First-principles data

At the r²SCAN level, thallium hexafluorophosphate [No. 148] (remark: doubtful: two programs disagree under PBEsol) shows a calculated band gap Eg of 6.6 eV.
According to B1WC, SrBi2SnO6 [No. 146] has a calculated band gap Eg of 4.0 eV.
According to rev-vdW-DF2, Ga2SeS [No. 160] (uniaxial [1-100] strain of +1%, laterally clamped) has a calculated band gap Eg of 1.0 eV.
At the r2SCAN50 level, InScGe2O7 [C2] shows a calculated band gap Eg of 8.3 eV.
At the GW (G0W0 from HSE06) level, CuAsN2 [No. 122] shows a calculated band gap Eg of 1.3 eV.
In experiments on Nb3B4 (Immm), the band gap is 0 eV (metallic, no gap). According to optB88-vdW, Nb3B4 [Immm] has a calculated band gap Eg of 0.0 eV.
According to r2SCAN+SOC, CaCu4As2 [No. 166] has a calculated band gap Eg of 0.0 eV.
According to HSE, B2AsSb [No. 160] ((0001) biaxial strain, ε = +1.6%) has a calculated band gap Eg of 1.4 eV.